Simulation summary

- bare Rh(111) surface, Cl atom (in Cl3W; bonded to W, and to 2 Rh of the surface) of the adsorbed product of the step WCl4* → WCl3* + Cl* (earlier: WCl5 dissociates at its bond to Cl), surface coverage 1.01 nm⁻²: r2SCAN on r2SCAN+rVV10 geometries (remark: the product may have lower forms) Q$_{Bader}$ of Cl (ground state) -0.46 e, final-state partial charge on Cl from Bader analysis, including the charge of the core hole -0.04 e, change in adsorbate Bader electron population from the ground state to the core-hole state (overestimates electron transfer) 0.74
- h-BN [P63/mmc], Si on B's site next to a vacancy of N, at the measured lattice, charge +1, spin 1/2, about C2 symmetry, nucleus: B with 2 N at 1.41 to 1.42 Å, with the most spin, mean of 2 alike: HSE06 (remark: in a test radical the isotropic part was over 25% off the all-electron value) smallest-magnitude principal value of the ¹¹B hyperfine tensor 162 MHz, ¹¹B principal hyperfine component A$_2$ (intermediate in magnitude) 165 MHz, largest-magnitude principal value of the ¹¹B hyperfine tensor 220 MHz, core-polarization contribution to the ¹¹B isotropic hyperfine coupling constant -19.8 MHz
- bare Ni(111), ordered monolayer of the phosphonic acid C6H7O3P (R-PO(OH)2 → RPO3H* + ½ H2, R = phenyl): rev-vdW-DF2 (remark: this kind of calculation missed its lab check) packing density with the lowest energy per molecule among 3.21, 3.85 and 4.81 3.85 molecules/nm²
- amorphous In-Ga-Zn oxide (In:Ga:Zn = 5:1:3), O atom (bonded to 3 In and 1 Zn; 3.52 Å from the defect) at two interstitial H from a split H2 (charge 0; as one H on metal and a hydroxyl; the metals nearest to either H are Zn at 1.7 Å, Zn at 2.0 Å, In at 2.5 Å, In at 2.6 Å and In at 2.6 Å): LAK on r2SCAN geometries (remark: such values missed their lab check; a learned potential made the glass; the sign means little, as η is near 1) electric quadrupole coupling constant C_Q of the O-17 nucleus 1.43 MHz
- [TiCl(OH)(H$_2$O)$_4$]+ (solvent: water), octahedrally coordinated, doublet spin state: B3LYP-D4/C-PCM with no outer waters highest harmonic vibrational frequency 3823 cm^-1
- the reaction Ti(N(CH3)2)3(Cp)* → Ti(cyclo[CCHCHCHCH])(N(CH3)2)3* + H* on Si-terminated C54-TiSi2(111) precovered with 2.8 (Cp) per nm², 1.82 nm² cell: rev-vdW-DF2 r(C···H) of the scissile bond in the transition structure 1.54 Å, imaginary frequency of the transition state (magnitude, rigid slab) 776 cm^-1, q$_{ads}$(TS), net Bader charge -0.69 e, change in forward activation energy on including zero-point energy -0.11 eV
- gaseous NiH(Me-amd), Me-amd: N,N'-dimethylacetamidinate: ωB97M-V//ωB97X-D3(BJ) multiplicity of the most stable spin state 3
- wurtzite AlN, Y–vacancy defect pair ($\mathrm{Y_{Al}}$–$\mathrm{V_{N}}$), charge -1, spin 1, about Cs symmetry, nucleus: Y with 4 N at 2.20 to 2.89 Å, part of the defect and with the most spin: r2SCAN on HSE06 geometries (remark: the ground state is unsure) site spin magnetisation (Voronoi-cell integration) 0.487 electrons
- Co monomer on Al(111) with a quarter of the first-layer atoms replaced by Zn: transition-state theory on RPBE with r2SCAN+rVV10's prefactor (remark: not checked against measurements; the search for paths was incomplete; a lower route may have been missed; the adatom is metastable, as it's lower once it enters or rearranges the surface; a saddle lies slightly off the traced path; functionals disagree on its spin; the added element's arrangement is assumed; the prefactor is assumed, and may be tenfold off) exchange rate per path with a surface atom at 25 °C 5.7e+09 s⁻¹, exchange rate per path with a surface atom at 100 °C 2.2e+10 s⁻¹, exchange rate per path with a surface atom at 250 °C 1e+11 s⁻¹
- Sc at the Mo(110)/α-Al$_2$O$_3$(0001) coincidence interface with Al-terminated α-Al$_2$O$_3$, areal solute density 1/0.77 nm⁻², commensurate 11:4 surface cells, θ = 7.1°, ε(Al$_2$O$_3$) = 2.4%, -3.9%: RPBE (remark: the same calculation in r2SCAN missed its lab check; an idealized interface, with no sites tried inside the Al2O3; the cell's two interfaces act on each other across the thin layer) effect of solute on work of separation, per solute atom, Rice-Wang (positive = cohesion-enhancing, negative = embrittling), Mo-side fracture surface carrying the solute 1.15 eV
- reaction Ir(C2H4)2(Cp)* → Ir(C2H4)2* + (Cp)* on Ir(211) precovered with 7.7 O per nm², 1.82 nm² of surface per periodic cell: harmonic transition-state theory on r2SCAN+rVV10//rev-vdW-DF2 (remark: the same calculation in rev-vdW-DF2 missed its lab check on clean surfaces' barriers; the barrier may be too high, as the path starts above the reactants' lowest state; a lower path may have been missed; any barrier to entering the layer is left out; DFT didn't follow the whole path; may be too fast, as any rise to the separated fragments isn't counted) common logarithm of the reaction probability per surface collision from the gas phase at 300 °C, layer blocking not included 0.0
- initially unpassivated niobium (110) surface with fluorine adsorbed to an areal density of 13.0 atoms/nm², removal of one surface atom as NbF3(g), simulation cell with a 0.92 nm² cross-section parallel to the surface: r2SCAN+rVV10 (remark: not checked against measurements; an upper bound) lowest removal energy found among the sites, with any ligands supplied by the surface 8.15 eV